BaSrZrTaO6 [P4/nmm], +1.5% shear strain between [001] and [110] by r2SCAN → density of states within about 0.4 eV of the Fermi level 0.197 states/eV per atom, energy relative to the unstrained cell 0.716 meV/atom, shear stress 1.073 GPa
Pd9Mn7 [I4/mmm], at 9 GPa by PBEsol (remark: not the ground state) → density of states within about 0.4 eV of the Fermi level 0.535 states/eV per atom, spin polarisation near the Fermi level -15.14 %, largest spin moment on one atom 3.819 μB
Sn3TiS4Se4 [Pm], +3% strain along the [010] axis, no transverse cell relaxation by rev-vdW-DF2 → density of states within about 0.4 eV of the Fermi level 0.329 states/eV per atom, energy relative to the unstrained cell 6.212 meV/atom, uniaxial stress, positive in tension 2.661 GPa
Ga3N2Sb [R3] by LAK → density of states within about 0.4 eV of the Fermi level 0.059 states/eV per atom
AlPt3Fe2 [Cmmm], spins antiparallel between neighbouring (100) planes by r2SCAN → density of states within about 0.4 eV of the Fermi level 0.694 states/eV per atom, largest spin moment on one atom 3.217 μB
Sn3U [P4/mmm] by HSE06 → density of states within about 0.4 eV of the Fermi level 0.443 states/eV per atom, largest spin moment on one atom 2.638 μB
Pd7GeSi6 [P4/mmm] by vdW-DF2 → density of states within about 0.4 eV of the Fermi level 0.379 states/eV per atom
C10H12Cl2AuN4O2 [P-1] by r²SCAN+D3(BJ) (remark: doubtful: a missing or small moment may come from starting with too little spin, or none) → density of states within about 0.4 eV of the Fermi level 0.088 states/eV per atom
MoNb3Hf2N6 [Amm2] by r²SCAN+SOC → density of states within about 0.4 eV of the Fermi level 0.326 states/eV per atom
NiLiRb2F6 [Fm-3m], NSP calculation by r²SCAN-L → density of states within about 0.4 eV of the Fermi level 0.521 states/eV per atom
Mo2WO8 [P-3m1], (001) plane strained biaxially by +3% by rev-vdW-DF2 → density of states within about 0.4 eV of the Fermi level 0.324 states/eV per atom, energy relative to the unstrained cell 12.34 meV/atom, mean in-plane stress, positive in tension 4.144 GPa
Ti3HfBe8 [Fmmm], at the lattice parameters of Be8HfZr3 by HSE06 → density of states within about 0.4 eV of the Fermi level 0.518 states/eV per atom